Simulation summary

HSE06 at r2SCAN's lattice run on hafnium zirconium oxide (HfZrO4) (#7), Ta–C defect pair (Ta_{Hf}–C_{O}), polar ortho. phase, Hf and Zr (001) planes stacked alternately, O site of coordination number 4, net charge -3, C1 defect symmetry finished: carbon–tantalum bond distance in the defect center = 1.972 Å